[r2SCAN+rVV10] α-zinc chloride (remark: without LO-TO splitting): highest Γ-point phonon frequency = 307 cm^-1